{"compound": "KLiTlP", "space_group": "R3m, #160", "method": "DFT-HSE06", "E_form [eV per atom]": -0.39}
{"compound": "SnPt2Se6", "space_group": "C2/m, #12", "method": "HSE06+D3(BJ)", "calculated smallest valence-to-conduction band gap at the same k-point [eV]": 1.547}
{"compound": "YbPt3B2", "space_group": "P6/mmm, #191", "method": "PET-OMat-S (machine-learned potential)", "compression modulus [GPa]": 210}
{"compound": "Cs2YScSe4", "space_group": "P-3m1", "system": "on the lattice of Cs2YScS4", "method": "DFT-PBEsol", "elastic stiffness constant C33 [GPa]": 125.5, "elastic stiffness constant C44 [GPa]": 43.63, "Poisson's ratio (Voigt–Reuss–Hill average)": 0.296, "speed of sound (longitudinal, polycrystalline) [km/s]": 4.373, "polycrystalline transverse sound velocity [km/s]": 2.352, "ΘD (elastic) [K]": 262.6}
{"compound": "3R-AgGaO2", "system": "under biaxial strain of +0.75% in the (0001) plane", "method": "DFT-HSE06", "remark": "doubtful", "harmonic average of the effective mass of holes over crystal directions [m0]": 0.713}
{"compound": "Co7Ni2", "space_group": "P-31m, #162", "method": "DFT-PBEsol", "volume per atom [Å³ per atom]": 10.4}
{"compound": "C5FeO5", "space_group": "C2/c, #15", "system": "under biaxial strain of +1% in the (001) plane", "method": "r2SCAN+rVV10", "conduction-band effective mass [m0]": 3.71}
{"compound": "AgAlGeS4", "space_group": "C2, #5", "method": "DFT-PBEsol", "remark": "doubtful", "harmonic average of the effective mass of holes over crystal directions [m0]": 1.890}
{"compound": "SnSSe", "space_group": "Pm", "method": "r2SCAN+D3(BJ)", "⟨d⟩ from the Sn site to its 6 NNs [Å]": 2.641}
{"compound": "Bi2FeAlO6", "space_group": "P4/mmm, #123", "method": "DFT-HSE06", "remark": "doubtful: it includes the strain energy of another functional's geometry", "E_form [eV per atom]": -1.62}
{"compound": "CO2-III", "system": "pressurized to 2 GPa", "method": "HISS", "conduction-band effective mass [m0]": 0.73}
{"compound": "CS2", "space_group": "Cmce, #64", "method": "DFT-r2SCAN", "calculated smallest valence-to-conduction band gap at the same k-point [eV]": 3.574}
{"compound": "Zr2InN", "space_group": "P63/mmc", "system": "-1% uniaxial strain along [0001]", "method": "MGGAC", "calculated band gap Eg [eV]": 0.00}
{"compound": "Nb8Co4SnSb3", "space_group": "Cm", "system": "-2.4% biaxial strain in the (100) plane", "method": "r2SCAN+SOC", "calculated band gap Eg [eV]": 0.00}
{"compound": "TiSn3S7Se", "space_group": "R3m, #160", "system": "+1% uniaxial deformation along [0001]", "method": "B1WC", "calculated smallest valence-to-conduction band gap at the same k-point [eV]": 1.465}
{"compound": "In2Au4BiSb", "space_group": "Amm2, #38", "system": "+0.8% uniaxial deformation along [010]", "method": "vdW-DF", "mean density of states in a window of roughly ±0.4 eV centred on EF [states/eV per atom]": 0.387}
{"compound": "In7PAs4Sb2", "space_group": "R3m, #160", "system": "under biaxial strain of +1.5% in the (10-10) plane", "method": "DFT-PBEsol", "volume per atom [Å³ per atom]": 30.1}
{"compound": "K3AsP2", "space_group": "C2/c, #15", "method": "DD-r2SCANH", "calculated band gap Eg [eV]": 1.46}
{"compound": "KAu2P", "space_group": "I-42d", "system": "-1.5% biaxial strain in the (001) plane", "method": "DFT-PBEsol", "calculated band gap Eg [eV]": 0.51}
{"compound": "CsAsCl6", "space_group": "F-43m, #216", "system": "with the lattice vectors of CsVCl6", "method": "MS-B86bl", "conduction-band effective mass [m0]": 1.59}
{"compound": "Hg7Cu", "space_group": "Cmmm, #65", "method": "DFT-r2SCAN", "mean density of states in a window of roughly ±0.2 eV centred on EF [states/eV per atom]": 0.328}
{"compound": "C14H12N2O4", "space_group": "P-1", "system": "at 3 GPa", "method": "HSE06+D3(BJ)", "remark": "doubtful", "conduction-band effective mass [m0]": 3.77}
{"compound": "LaIrGa5", "space_group": "P4/mmm, #123", "system": "with the lattice vectors of LaCoGa5", "method": "LAK", "mean density of states in a window of roughly ±0.2 eV centred on EF [states/eV per atom]": 0.265}
{"compound": "C28H22O2S4", "space_group": "P21/c, #14", "method": "DD-r2SCANH", "calculated band gap Eg [eV]": 2.07}
{"compound": "Mo2Ga2C", "space_group": "P63/mmc, #194", "method": "SevenNet-l3i5 (machine-learned potential)", "volume per atom [Å³ per atom]": 14.8}
{"compound": "Pt3Pd4Cu", "space_group": "I4/mmm, #139", "system": "pressurized to 15 GPa", "method": "PBEsol+SOC", "mean density of states in a window of roughly ±0.2 eV centred on EF [states/eV per atom]": 1.214}
{"compound": "TiZr3SSe7", "space_group": "P3m1", "system": "+3.6% biaxial strain in the (0001) plane, other dimensions held", "method": "HSE06+D3", "remark": "doubtful: two programs disagree under rVV10", "strain-induced change in total energy [meV/atom]": 26.55}
{"compound": "HfTiVTa2C5", "space_group": "Pm, #6", "system": "under biaxial strain of +2.4% in the (001) plane", "method": "DFT-r2SCAN", "a [Å]": 5.556, "b-axis length [Å]": 3.206, "unit cell dimension c [Å]": 12.66, "ρ_calc [g/cc]": 10.42, "mean nearest-neighbour (NN) spacing [Å]": 2.184, "minimum first-shell distance around V [Å]": 2.030}
{"compound": "4H-ZnS", "system": "under biaxial strain of +0.5% in the (11-20) plane", "lab value": "unstrained ZnS (4H, P63mc): band gap 3.85 eV", "method": "DD-PBE0", "calculated smallest valence-to-conduction band gap at the same k-point [eV]": 3.250, "median energy of optical excitations [eV]": 7.416}
{"compound": "Cr5Ir", "space_group": "P4/mmm", "system": "at 8 GPa", "method": "DFT-PBEsol", "remark": "doubtful: the average over energy may be far from the value at the Fermi level itself, and can even change the other way", "mean density of states in a window of roughly ±0.2 eV centred on EF [states/eV per atom]": 1.007}
{"compound": "Cs4MgAs2", "space_group": "R-3m, #166", "method": "SevenNet-0 (machine-learned potential)", "remark": "without LO-TO splitting", "highest Γ-point phonon frequency [cm-1]": 313}
{"compound": "K5AuO2Se", "space_group": "P4/mmm, #123", "method": "DFT-r2SCAN", "volume per atom [Å³ per atom]": 28.3}